First-principles data

We ran hybrid DFT (HSE06) on a complex of Mn replacing Ga and S replacing N (Mn_Ga–S_N) in GaN (charge +1, spin 2, about Cs symmetry, nucleus: S with 3 Ga at 2.24 to 2.26 Å and 1 Mn at 2.34 Å, part of the defect, 2.34 Å from the atom with the most spin) (remark: the isotropic part lacks core polarization) and found that its isotropic hyperfine parameter a for ³³S is 12.0 MHz and its ³³S axial hyperfine coupling constant b (where A∥ = a + 2b) is 1.16 MHz.

We ran hybrid DFT (HSE06) on S on C's site next to interstitial C in 4H-SiC [P63mc] (4H polytype, charge +1, spin 1/2, on the hexagonal site of C, about C1 symmetry, nucleus: S with 4 Si at 2.14 to 2.20 Å, part of the defect, 2.68 Å from the atom with the most spin) (remark: the isotropic part lacks core polarization) and found that its isotropic hyperfine parameter a for ³³S is 23.2 MHz and its ³³S axial hyperfine coupling constant b (where A∥ = a + 2b) is 1.72 MHz.

When the S–vacancy pair (S_Ge–V_Ge) in Ge (at the measured lattice, charge +1, spin 1/2, about Cs symmetry, nucleus: S with 3 Ge at 2.41 Å, part of the defect, 3.95 Å from the atom with the most spin) is calculated with PBEsol on HSE06 geometries (remark: probably depends on the cell's size; sensitive to the k-mesh; the isotropic part lacks core polarization), the isotropic hyperfine parameter a for ³³S is 0.65 MHz and the ³³S axial hyperfine coupling constant b (where A∥ = a + 2b) is 0.22 MHz.

When a complex of S replacing N and Zr replacing Al (S_N–Zr_Al) in AlN (charge +1, spin 1/2, about Cs symmetry, nucleus: S with 3 Al at 2.20 Å and 1 Zr at 2.44 Å, part of the defect, 2.44 Å from the atom with the most spin) is calculated with hybrid DFT (HSE06) (remark: the isotropic part lacks core polarization), the isotropic hyperfine parameter a for ³³S is -10.6 MHz and the ³³S axial hyperfine coupling constant b (where A∥ = a + 2b) is -0.84 MHz.